First-principles data

According to GGA-PBEsol, La2 S2 Te1 [I4/mmm, no. 139] (P = 2 GPa) has an atomic volume of 27.7 Å³/atom. According to rVV10, Ge2C3 [R3m] has an atomic volume of 11.7 Å³/atom.